Crystal	Space group	Case	Functional	Remark	Result
tetragonal Ge₂RhYZn	I4̄m2	(100) face, 4.0 Å thick	DFT (r2SCAN)	-	work function 4.0 eV
trigonal Br₃CsK₂	P3̄m1	-	PET-MAD-S 1.6 (machine-learned potential)	-	volume 40 Å³/atom
orthorhombic Si₃Ta₅	Fmmm	Fe_Si center (10-fold site), 1 out of 12	hybrid DFT (HSE06)	-	substitution energy 2.1 eV
rock-salt InSe	-	Hf_In center, 1 out of 16	SG4	-	density of states within about 0.4 eV of the Fermi level 0.423 states/eV per atom
trigonal C₃HfNbTa	P3m1	V_Ta⁰ center (site 1 of 2), pure-element reservoirs, 48-atom supercell	MACE-MPA-0 (machine-learned potential)	-	formation energy 5.3 eV
rhombohedral N₅NbZr₄	R3̄m	V_Zr⁰ center (site 2 of 2), pure-element reservoirs, 30-atom supercell	r2SCAN+SOC	-	formation energy 2.9 eV
tetragonal MoNb₃W₄	P4/mmm	-	DFT (r2SCAN)	-	lattice constant a 3.208 Å; lattice constant c 12.86 Å
monoclinic Mn₂Ni₃Pt	P2/m	-	DFT-PBEsol	doubtful: it relaxed to a cell whose proportions differ from the given one's by over 8%	volume 12 Å³/atom
monoclinic Mg₃Pt₂	C2/m	-	DFT-PBEsol	-	volume 18 Å³/atom
Sc4Ir3Ag	R-3m	neutral Ir-on-Ag antisite, 32-atom cell	r2SCAN+SOC	-	density of states within about 0.4 eV of the Fermi level 0.423 states/eV per atom
tetragonal Ag₂InS₄Tl	I4̄	-	DFT-PBEsol	-	shear modulus (Hill average) 15.24 GPa; Young's modulus (Hill average) 42.15 GPa; highest zone-centre vibration of the computed cell 296.4 cm⁻¹; energy of mixing from AgInS2 and AgTlS2 in the I-42d structure 1.629 meV/atom; Poisson's ratio (Hill average) 0.383; longitudinal speed of sound in a polycrystal 3.776 km/s
tetragonal CrInPt₆	P4/mmm	Cu_Cr center, 1 out of 4	r2SCAN+rVV10	doubtful: it includes the strain energy of another functional's geometry	substitution energy 0.9 eV